Simulation summary

* amorphous SiOCN with 11% H (modelled as Si40O40N18C10H14), reaction Si-N + H2S → Si-SH + H-N of one molecule with one Si-N bond, at one 1.74 Å bond picked as typical, with the attacked Si bonded to 2 O and 2 N, and the leaving N to 3 Si at angles of 107° and 124° to the bond: r2SCAN+rVV10 (remark: the glass is a bond-switching model) calculated E_LUMO − E_HOMO at Γ for the starting cell without the molecule 4.34 eV, calculated Γ-point band gap of the supercell in the pre-reaction complex 4.34 eV, calculated zone-center band gap of the transition-state supercell 3.66 eV, calculated Eg (supercell, Γ, product state) 3.96 eV
* non-crystalline La2Si2O7, reaction La-O + CH3OH → La-OCH3 + H-O of one molecule with one La-O bond, attack at the La of one LaO7 unit, on a typical 2.51 Å bond whose leaving O is linked to 1 Si and 2 La at 97° and 136° to it: PBE0-D3(BJ) on r2SCAN+rVV10 geometries (remark: a learned potential made the glass) calculated E_LUMO − E_HOMO at Γ for the starting cell without the molecule 6.96 eV
* non-crystalline Hf2Si2O5N2, reaction Si-O + HBr → Si-Br + H-O of one molecule with one Si-O bond, at one 1.6 Å bond picked for a low transition state and for a low product, with the attacked Si bonded to 3 O and 1 N, and the leaving O to 1 Si and 1 Hf at an angle of 137° to the bond: r2SCAN+rVV10 (remark: a learned potential made the glass; the attacked bond doesn't fully break) calculated Eg (supercell, Γ, product state) 3.23 eV
* amorphous HfO2, reaction Hf-O + H2S → Hf-SH + H-O of one molecule with one Hf-O bond, at one 2.08 Å bond picked for a low transition state and for a low product, with the attacked Hf bonded to 6 O, and the leaving O to 3 Hf at angles of 106° and 147° to the bond: r2SCAN+rVV10 (remark: a learned potential made the glass) calculated E_LUMO − E_HOMO at Γ for the starting cell without the molecule 4.54 eV, calculated Γ-point band gap of the supercell in the pre-reaction complex 4.24 eV
* non-crystalline Y2Si2O7, reaction Y-O + NH3 → Y-NH2 + H-O of one molecule with one Y-O bond, one typical site with d(Y–O) = 2.3 Å, CN(attacked Y) = 7 O, CN(leaving O) = 4 Y, ∠Y–O–Y = 98°, 105° and 125° to this bond: r2SCAN+rVV10 (remark: a learned potential made the glass) calculated E_LUMO − E_HOMO at Γ for the starting cell without the molecule 4.90 eV, calculated Γ-point band gap of the supercell in the pre-reaction complex 4.71 eV
* non-crystalline InGaZnO4, reaction Ga-O + HBr → Ga-Br + H-O of one molecule with one Ga-O bond, typical 1.89 Å reacting bond, attacked Ga 5-fold coordinated by O, leaving O bound to 2 Ga, 1 Zn and 1 In at 97°, 99° and 136° to the bond: PBE0-D3(BJ) on r2SCAN+rVV10 geometries (remark: a learned potential made the glass; the molecule falls apart with no barrier; the attacked bond doesn't fully break) calculated Eg (supercell, Γ, product state) 3.31 eV
* a-SiOₓ (x = 1.75, Si40O70 model), reaction Si-Si + H2 → Si-H + H-Si of one molecule with one Si-Si bond, at one 2.33 Å bond picked for a low transition state and as typical, with the attacked Si bonded to 3 O and 1 Si, and the leaving Si to 2 O and 2 Si at angles of 103°, 113° and 114° to the bond: PBE0-D3(BJ) on r2SCAN+rVV10 geometries (remark: the glass is a bond-switching model) calculated E_LUMO − E_HOMO at Γ for the starting cell without the molecule 6.37 eV, calculated Γ-point band gap of the supercell in the pre-reaction complex 6.37 eV, calculated zone-center band gap of the transition-state supercell 6.08 eV, calculated Eg (supercell, Γ, product state) 7.34 eV
* non-crystalline GeSe2, reaction Se-Se + HBr → Se-Br + H-Se of one molecule with one Se-Se bond, one bond chosen as typical (2.34 Å), attacked Se coordinated by 1 Se and 1 Ge, leaving Se by 1 Se and 1 Ge, angle to the bond 102°: PBE0-D3(BJ) on r2SCAN+rVV10 geometries (remark: a learned potential made the glass) calculated E_LUMO − E_HOMO at Γ for the starting cell without the molecule 2.03 eV, calculated Γ-point band gap of the supercell in the pre-reaction complex 2.18 eV
* Si28B24N54C8H10 model of amorphous SiBCN with 8 at.% hydrogen, reaction B-N + HBr → B-Br + H-N of one molecule with one B-N bond, reaction at one typical bond 1.44 Å long, with 2 N and 1 C around the attacked boron and 2 B and 1 Si around the outgoing nitrogen, whose remaining bonds lie 98° and 129° from the reacting bond: PBE0-D3(BJ) on r2SCAN+rVV10 geometries (remark: the glass is a bond-switching model; this glass's gap and easiest reactions may be those of defects; the attacked bond doesn't fully break) calculated zone-center band gap of the transition-state supercell 4.37 eV, calculated Eg (supercell, Γ, product state) 4.23 eV
* non-crystalline TiSi2O6, reaction Si-O + NH3 → Si-NH2 + H-O of one molecule with one Si-O bond, for cleavage of one typical Si–O bond of length 1.6 Å, Si center bound to 4 O, departing O bound to 1 Si and 2 Ti, angles at O of 100° and 151° to the bond: PBE0-D3(BJ) on r2SCAN+rVV10 geometries (remark: a learned potential made the glass; the attacked bond doesn't fully break) calculated zone-center band gap of the transition-state supercell 5.77 eV, calculated Eg (supercell, Γ, product state) 5.74 eV
* CH2-bridged OSG (SiCOH) with CH2 at 25% of the bridging sites (modeled as Si32C16O48H32), reaction Si-C + CH3OH → Si-OCH3 + H-C of one molecule with one Si-C bond, for one representative 1.88 Å Si–C bond, attacked Si coordinated by 2 O and 2 C, leaving C by 2 H and 2 Si, at 107°, 108° and 118° to the breaking bond: PBE0-D3(BJ) on r2SCAN+rVV10 geometries (remark: the glass is a bond-switching model) calculated E_LUMO − E_HOMO at Γ for the starting cell without the molecule 7.13 eV, calculated Γ-point band gap of the supercell in the pre-reaction complex 7.02 eV, calculated zone-center band gap of the transition-state supercell 6.87 eV, calculated Eg (supercell, Γ, product state) 7.14 eV
* non-crystalline TiO2, reaction Ti-O + CH3OH → Ti-OCH3 + H-O of one molecule with one Ti-O bond, single typical site: bond length 1.97 Å, Ti under attack with 6 O neighbors, departing O with 3 Ti neighbors and angles to the bond of 102° and 145°: PBE0-D3(BJ) on r2SCAN+rVV10 geometries (remark: a learned potential made the glass) calculated E_LUMO − E_HOMO at Γ for the starting cell without the molecule 4.97 eV, calculated Γ-point band gap of the supercell in the pre-reaction complex 4.82 eV
* amorphous Ta3N5, reaction Ta-N + H2S → Ta-SH + H-N of one molecule with one Ta-N bond, at one 2.01 Å bond picked for a low transition state and as typical, with the attacked Ta bonded to 5 N, and the leaving N to 3 Ta at angles of 101° and 141° to the bond: PBE0-D3(BJ) on r2SCAN+rVV10 geometries (remark: a learned potential made the glass) calculated E_LUMO − E_HOMO at Γ for the starting cell without the molecule 3.05 eV
* amorphous Si-O-C network in which 9% of the atoms are C and none are H (model stoichiometry Si42C10O64), reaction Si-O + HBr → Si-Br + H-O of one molecule with one Si-O bond, scissile bond of 1.68 Å chosen to give a low-energy transition structure, attacked Si center bearing 3 O and 1 C, departing O 2-fold coordinated by Si with a bond angle of 125°: PBE0-D3(BJ) on r2SCAN+rVV10 geometries (remark: the glass is a bond-switching model) calculated E_LUMO − E_HOMO at Γ for the starting cell without the molecule 7.16 eV, calculated Γ-point band gap of the supercell in the pre-reaction complex 6.85 eV, calculated zone-center band gap of the transition-state supercell 5.59 eV, calculated Eg (supercell, Γ, product state) 7.01 eV
* amorphous GeSe, reaction Ge-Se + H2O → Ge-OH + H-Se of one molecule with one Ge-Se bond, at one 2.52 Å bond picked for a low transition state, with the attacked Ge bonded to 3 Se, and the leaving Se to 2 Ge at an angle of 89° to the bond: PBE0-D3(BJ) on r2SCAN+rVV10 geometries (remark: a learned potential made the glass) calculated E_LUMO − E_HOMO at Γ for the starting cell without the molecule 1.99 eV, calculated Γ-point band gap of the supercell in the pre-reaction complex 1.99 eV
* Si-rich a-SiN:H with 13 at.% H (Si52N56H16 model), reaction Si-N + HBr → Si-Br + H-N of one molecule with one Si-N bond, at one 1.74 Å bond picked for a low transition state and for a low product, with the attacked Si bonded to 2 N and 2 Si, and the leaving N to 1 H and 2 Si at angles of 113° and 138° to the bond: PBE0-D3(BJ) on r2SCAN+rVV10 geometries (remark: the glass is a bond-switching model; the attacked bond doesn't fully break) calculated zone-center band gap of the transition-state supercell 4.11 eV, calculated Eg (supercell, Γ, product state) 3.81 eV
* amorphous SiC:H with a hydrogen content of 42 at.% (simulation cell Si40C44H60), reaction Si-Si + H2S → Si-SH + H-Si of one molecule with one Si-Si bond, at a single typical bond 2.39 Å long, where the attacked atom has 1 Si–H, 2 Si–C and 1 Si–Si bonds and the leaving atom has 2 Si–C and 2 Si–Si, its back-bonds at 95°, 115° and 130° to the reacting bond: r2SCAN+rVV10 (remark: the glass is a bond-switching model) calculated E_LUMO − E_HOMO at Γ for the starting cell without the molecule 2.84 eV, calculated Γ-point band gap of the supercell in the pre-reaction complex 2.88 eV, calculated zone-center band gap of the transition-state supercell 2.55 eV, calculated Eg (supercell, Γ, product state) 3.02 eV
* non-crystalline GeS2, reaction Ge-S + H2S → Ge-SH + H-S of one molecule with one Ge-S bond, attack at the Ge of one GeS2 unit, 2.42 Å bond picked for low final-state energy, leaving S shared by 2 Ge with a bridging angle of 89°: PBE0-D3(BJ) on r2SCAN+rVV10 geometries (remark: a learned potential made the glass; the search may have missed a lower form) calculated Eg (supercell, Γ, product state) 2.70 eV